Q: What does SOGGA give for FePt3Cu2 (P4/mmm)?
A: The ΔEf is -0.1 eV atom⁻¹.